Calculated properties

trigonal BiF3 (0001) surface, t_film = 3.6 Å
functional: r²SCAN+SOC
CBM depth below vacuum: 4.8 eV

CdPb3SnTe5 (010) surface in Cm, t_film = 4.5 Å
functional: PBEsol
CBM depth below vacuum: 3.8 eV

CdPb2STe2 (11-20) surface in P-3m1, t_film = 4.3 Å
functional: HSE06
CBM depth below vacuum: 3.6 eV

LuO6ScY2 (11-20) surface in P-6m2, t_film = 5.4 Å
functional: HSE06
CBM depth below vacuum: 1.5 eV

In2GaAlTe4 in C2, (100) surface, 10.5 Å film
functional: r2SCAN
remark: doubtful: the cells may differ in a second way, such as a distortion that only some of them made, so their differences needn't come from the stated change
CBM depth below vacuum: 4.9 eV

Pb4SnTe5 in I4/mmm, (100) surface, 9.1 Å film
functional: HSE06
CBM depth below vacuum: 3.7 eV

Al2In3Sb5 (100) surface in I-4m2, t_film = 6.8 Å
functional: r²SCAN+D3(BJ)
CBM depth below vacuum: 4.6 eV

Cd2SSe in I-42d, (110) surface, 4.2 Å film
functional: PBEsol
CBM depth below vacuum: 3.8 eV